formula	system	theory	remark	Φ_coated − Φ_uncoated (step in E_vac at zero band bending) [eV]
clean rutile SnO2(110) slab	ordered monolayer of the thiol C12H23F3S (R-SH → RS* + H*, R = 12,12,12-trifluorododecyl, H* on a surface anion), 4.66 molecules per nm², 2 per cell	BEEF-vdW on rev-vdW-DF2 geometries	this kind of calculation missed its lab check; sensitive to the slab's thickness; such changes were mostly too negative; may be far off, as the layer closes the slab's gap	-0.49